First-principles data

formula & case & method & remark & result \\
\hline
amorphous In-Ga-Zn-O (In:Ga:Zn = 4:1:1) & 12 Ga atoms, non-defective cell, melt-quench realization 1 & r2SCAN & not checked against measurements; a learned potential made the glass & mean initial-state Ga 1s binding-energy shift (of the 6 bonded to 4 O, relative to the mean of all) -0.01 eV; mean initial-state Ga 1s binding-energy shift (of the 6 bonded to 5 O, relative to the mean of all) 0.01 eV \\
underdense amorphous InGaZnO4 of density 5.24 g/cm³ & 24 Ga atoms, non-defective cell, melt-quench realization 8 & r2SCAN & not checked against measurements; a learned potential made the glass & mean initial-state Ga 1s binding-energy shift (of the 23 bonded to 4 O, relative to the mean of all) 0.01 eV \\
amorphous In-Ga-Zn oxide (In:Ga:Zn = 2:2:1) & 28 Ga atoms, defect-free, quenched sample 7 & r2SCAN & not checked against measurements; a learned potential made the glass & mean initial-state Ga 1s binding-energy shift (of the 18 bonded to 4 O, relative to the mean of all) 0.11 eV; mean initial-state Ga 1s binding-energy shift (of the 9 bonded to 5 O, relative to the mean of all) -0.19 eV \\
amorphous Ga-Zn oxide (Ga:Zn = 1:2) & 24 Ga atoms, defect-free, quenched sample 2 & r2SCAN & not checked against measurements; a learned potential made the glass & mean initial-state Ga 1s binding-energy shift (of the 22 bonded to 4 O, relative to the mean of all) -0.03 eV \\